When FeCoPt₄ (space group P2₁/m, #11) is calculated with PET-OMat-S (machine-learned potential), the polycrystalline shear modulus in the Voigt-Reuss-Hill approximation is 77.61 GPa, the Hill-averaged Young's modulus is 190.4 GPa, the Poisson's ratio ν_H in the Hill approximation is 0.227, the polycrystalline longitudinal sound velocity is 3.580 km/s, the polycrystalline transverse sound velocity is 2.129 km/s and the θ_D from the mean sound velocity is 288.0 K.